the tool for HSE06 with many-body dispersion gives beta-As2Te3 (scheme: MBD, parts: layers) a HSE06 exfoliation energy without dispersion correction of -0.1 meV/Å².
HSE06 without dispersion (on r²SCAN+rVV10's structures) gives BiOCl (space group P4/ncc) (scheme: MBD-FI, parts: layers) a HSE06 exfoliation energy without dispersion correction of -2.5 meV/Å².